Formula  Symmetry  System  Method  Remark  εs  experimental value
lutetium oxide chloride (LuOCl)  P4/nmm, tetragonal  -  GGA-PBE  -  27  -
chlorargyrite (silver(I) chloride)  -  uniaxially strained by -0.8% along [001]  GGA-PBE  -  15  unstrained AgCl (Fm-3m): static permittivity = 11.2 (298 K, at 1 MHz)
Bi₂ScAlO₆  P-6m2, hexagonal  -  GGA-PBEsol  -  38  -
rock salt barium monoxide  -  -  GGA-PBEsol  doubtful  67  static permittivity = 34 (298 K)
disodium oxide (Na₂O)  Fm-3m, cubic  uniaxially strained by +1.2% along [111]  LDA  -  7  unstrained Na2O (Fm-3m): static permittivity = 15 (at 450 MHz)
wurtzite gallium(III) phosphide  -  +3.6% shear, axes [0001] and [11-20]  GGA-PBEsol  doubtful  12  unstrained GaP (zincblende, F-43m): static permittivity = 11.1 (300 K)
InGaAl2N4  I-4  +1.2% uniaxial strain along [100]  r²SCAN+D3(BJ)-ATM  -  10  -
Mg2Cd2SeTe3  C2  -  GGA-PBEsol  -  9  -
GaB2N3  Imm2  -1.6% biaxial strain in the (001) plane  GGA-PBEsol  -  9  -
4H-carborundum  P6₃mc, hexagonal  at 6 GPa  GGA-PBEsol  -  10  SiC (4H, P63mc): static permittivity = 10 (298 K, undoped)
α-NaAlO2  R-3m  -1.2% biaxial strain in the (0001) plane  GGA-PBE  -  8  -
tungsten disulphide (WS₂)  P6₃/mmc, hexagonal  (0001) in-plane biaxial strain of +4.5%, no out-of-plane cell relaxation  PBE+D3(BJ)  -  12  -